Simulation summary

r2SCAN run on SrRhAgGe (P4/nmm) finished: free-carrier plasma energy without interband screening = 4.11 eV, smallest principal Drude plasma energy ħω_p = 3.12 eV, lowest bulk plasmon energy = 11.27 eV, plasmonic quality factor −ε1/ε2 at 633 nm = 0.34, total solar absorptance of an opaque surface = 47 %, visible light transmittance of a 10 nm film = 38 %
r2SCAN run on KO8P2Te (P-3, #147) finished: electron effective mass = 2.50 m₀
r2SCAN run on Ni2Zn20Zr (Fd-3m, #227) finished: elastic tensor component C11 = 174 GPa, elastic tensor component C12 = 82.1 GPa, elastic tensor component C44 = 66.1 GPa
r²SCAN+rVV10 run on Sr2YHfAs4 (P2/m) finished: mean atoms-in-molecules (AIM) basin volume for Sr = 19.2 Å3, mean atoms-in-molecules (AIM) basin volume for Y = 15.5 Å3, mean atoms-in-molecules (AIM) basin volume for Hf = 14.9 Å3, mean atoms-in-molecules (AIM) basin volume for As = 34.5 Å3